First-principles data

crystal optics for second-harmonic generation (r²SCAN+rVV10's bands, shifted to HSE06's gap) run on Zn3Al2Sb2Te3 (P1), wavelength: 10600 finished: birefringence at 10600 nm = 0.042, shortest phase-matched harmonic = 1401 nm